Computed values

At the rVV10 level, Te substituting for Cu in CuSiO3 in Pmma (1 in 8) (remark: not the ground state) shows a cell length a of 9.289 angstrom, a unit cell dimension b of 2.894 angstrom, a c-axis length of 4.652 angstrom, a mean distance between the dopant and its 4 nearest neighbours of 2.064 angstrom and a ΔV/V (per-atom volumes) of 5.825 %.
At the HSE level, a (10-10) film of Au5Al (about 13 Å thick ({11-20} on the underlying hexagonal axes), with Hg for the outermost Au) shows a computed electronic band gap of 0.00 eV.
According to rev-vdW-DF2, Mg6RhAg in I4/mmm, no. 139 (remark: doubtful: it includes the strain energy of another functional's geometry) has a formation energy of -0.15 eV per atom.
At the PET-OMAD-S (machine-learned potential) level, Ta_{V} in NbVCu2Ge4 in P4mm, no. 99 (substitution level 1/4) shows a substitution energy of -0.19 eV.